Task: estimate the DFT (r2SCAN) result for the (3 1 3̄) facet of Ga₄Pt₂Sc₃ (space group C2/m) (Ga4Pt2Sc3 termination above Ga4Pt2Sc3).
Answer: outward relaxation of surface Ga atoms relative to the slab center 0.19 Å and outward relaxation of surface Pt atoms relative to the slab center -0.16 Å

Task: estimate the r²SCAN+U result for the (0 1 0) facet of Mo₃Fe₂AgO₁₂ (space group P1̄) (O termination above O and AgO).
Answer: outward relaxation of surface O atoms relative to the slab center -0.05 Å

Task: estimate the DFT (r2SCAN) result for the (101̄0) facet of D019 yttrium trialuminide (Y termination above Al).
Answer: outward relaxation of surface Y atoms relative to the slab center -0.15 Å

Task: estimate the DFT (r2SCAN) result for the (1 0 0) facet of Ga₂Ge₂O₇ (space group P2₁/c) (O termination above Ga).
Answer: outward relaxation of surface O atoms relative to the slab center 0.14 Å

Q: What does r²SCAN+rVV10 give for the (13-3) surface of Ba9La2S12 (space group C2/m) (ending in 2 S over Ba9La2S8)?
A: The outward relaxation of surface S atoms relative to the slab center is -0.17 Å.

Task: estimate the DFT (r2SCAN) result for the (1 0 0) facet of BaGeAs₂O₈ (space group C2/m) (O termination above O and As).
Answer: outward relaxation of surface O atoms relative to the slab center 0.26 Å

Q: What does DFT (r2SCAN) give for the (1 0 0) facet of AgIrTi₄ (space group P4/mmm) (half a plane of Ti₂Ag termination above Ti₂Ir)?
A: The outward relaxation of surface Ti atoms relative to the slab center is -0.09 Å and the outward relaxation of surface Ag atoms relative to the slab center is -0.03 Å.

Q: What does DFT (r2SCAN) give for the (1 1 2) facet of Ag₂BaGe₂ (space group I4/mmm) (Ge termination above BaAg₂)?
A: The outward relaxation of surface Ge atoms relative to the slab center is 0.04 Å.

Q: What does DFT (r2SCAN) give for the (112̄0) facet of YSrSi₄N₇ (space group P6₃mc) (N (out of SiN₂) termination above SiN (out of SiN₂) and SrYSi₂N₃)?
A: The outward relaxation of surface N atoms relative to the slab center is -0.09 Å.

Q: What does r²SCAN+U give for the (1 0 0) facet of Ruddlesden–Popper Mn₂Ca₃O₇ (space group Cmc2₁) (O termination above Ca)?
A: The outward relaxation of surface O atoms relative to the slab center is 0.00 Å.

Q: What does DFT (r2SCAN) give for the (0 0 1) facet of Sc₂GeS₄ (space group Pnma) (S termination above Ge)?
A: The outward relaxation of surface S atoms relative to the slab center is 0.01 Å.

Q: What does r²SCAN+rVV10 give for the (0001) facet of Bi₃Sr₅ (space group P6₃/mcm) (half a plane of Sr termination above Sr₃Bi₃)?
A: The outward relaxation of surface Sr atoms relative to the slab center is -0.12 Å.

Q: What does DFT (r2SCAN) give for the (1 1 0) facet of tetragonal tungsten bronze Ta₅Ba₃O₁₅ (half a plane of O termination above half a plane of Ba, O, half a plane of O and Ta₂O₂)?
A: The outward relaxation of surface O atoms relative to the slab center is -0.15 Å.

Task: estimate the DFT (r2SCAN) result for the (0 0 1) facet of gadolinium orthogallate (space group Pnma) (O termination above 2 O and Gd).
Answer: outward relaxation of surface O atoms relative to the slab center -1.53 Å

Q: What does DFT (r2SCAN) give for the (0 0 1) facet of Cs₃HSe₂O₈ (space group P2₁/m) (O termination above Cs)?
A: The outward relaxation of surface O atoms relative to the slab center is 0.06 Å.

Q: What does DFT (r2SCAN) give for the (1 0 0) facet of BiTi₃ (space group Pm3̄n) (half a plane of Ti termination above Ti₂Bi)?
A: The outward relaxation of surface Ti atoms relative to the slab center is -0.20 Å.

Task: estimate the r²SCAN+U result for the (01-1) surface of FeNbF6 (space group P-1) (ending in F over 2 F).
Answer: outward relaxation of surface F atoms relative to the slab center -0.03 Å

Task: estimate the DFT (r2SCAN) result for the (010) surface of TmWO4Cl (space group P-1) (ending in Cl over O).
Answer: outward relaxation of surface Cl atoms relative to the slab center 0.18 Å

Task: estimate the DFT (r2SCAN) result for the (1 0 0) facet of ZnZr₃ (space group Pm3̄n) (half a plane of Zr termination above Zr₂Zn).
Answer: outward relaxation of surface Zr atoms relative to the slab center -0.17 Å

Q: What does DFT (r2SCAN) give for the (10-11) surface of Ta2AlC MAX phase (space group P63/mmc) (ending in half a plane of C over Al)?
A: The outward relaxation of surface C atoms relative to the slab center is -0.14 Å.

Task: estimate the DFT (r2SCAN) result for the (1 1 4) facet of In₃CuP₂S₂ (space group P4̄m2) (In3CuP2S2 termination above In3CuP2S2).
Answer: outward relaxation of surface P atoms relative to the slab center 0.30 Å and outward relaxation of surface Cu atoms relative to the slab center -0.61 Å

Q: What does DFT (r2SCAN) give for the (101) surface of Sc3InS (space group Pnma) (ending in 2 Sc over S)?
A: The outward relaxation of surface Sc atoms relative to the slab center is -0.22 Å.

Q: What does DFT (r2SCAN) give for the (100) surface of LaPdCd2 (space group Cmcm) (ending in LaPdCd2 over LaPdCd2)?
A: The outward relaxation of surface La atoms relative to the slab center is -0.12 Å, the outward relaxation of surface Pd atoms relative to the slab center is -0.11 Å and the outward relaxation of surface Cd atoms relative to the slab center is -0.03 Å.

Task: estimate the r²SCAN+rVV10 result for the (112̄0) facet of ordered HgSe₀.₅S₀.₅ (space group P3m1) (Hg₂SeS termination above Hg₂SeS).
Answer: outward relaxation of surface Hg atoms relative to the slab center -0.19 Å, outward relaxation of surface S atoms relative to the slab center -0.13 Å and outward relaxation of surface Se atoms relative to the slab center 0.16 Å

Q: What does DFT (r2SCAN) give for the (100) surface of Cr4Al11 (space group P-1) (ending in half a plane of Al over Al and 2 Al)?
A: The outward relaxation of surface Al atoms relative to the slab center is -0.34 Å.

Q: What does DFT (r2SCAN) give for the (011̄2) facet of NASICON-type SrMo₂P₃O₁₂ (half a plane of Sr termination above O)?
A: The outward relaxation of surface Sr atoms relative to the slab center is -0.80 Å.

Task: estimate the r²SCAN+rVV10 result for the (0001) facet of tin disulfide (space group P6₃/mmc) (S termination above Sn).
Answer: outward relaxation of surface S atoms relative to the slab center 0.01 Å

Task: estimate the DFT (r2SCAN) result for the (101̄1) facet of Pt₂YB (space group P6₂22) (half a plane of Y termination above YPt).
Answer: outward relaxation of surface Y atoms relative to the slab center -0.23 Å

Q: What does DFT (r2SCAN) give for the (10-10) surface of anti-CdI2-type Ti2O (space group P-3m1) (ending in half a plane of O over Ti)?
A: The outward relaxation of surface O atoms relative to the slab center is -0.15 Å.

Task: estimate the DFT (r2SCAN) result for the (101̄2) facet of CuCaP (space group P6₃/mmc) (CuP termination above 2 Ca).
Answer: outward relaxation of surface P atoms relative to the slab center -0.13 Å and outward relaxation of surface Cu atoms relative to the slab center -0.15 Å

Task: estimate the r²SCAN+rVV10 result for the (110) surface of BaSnSb2 (space group I4/mcm) (ending in half a plane of Ba over Sb).
Answer: outward relaxation of surface Ba atoms relative to the slab center -0.50 Å

Task: estimate the DFT (r2SCAN) result for the (1 0 0) facet of Cu₃Ti (space group Pmmn) (Cu3Ti termination above Cu3Ti).
Answer: outward relaxation of surface Ti atoms relative to the slab center -0.01 Å and outward relaxation of surface Cu atoms relative to the slab center -0.04 Å